FeCo5Al4 [P4/mmm], at 20 GPa / PBEsol / magnetic moment 0.48 Bohr magnetons per atom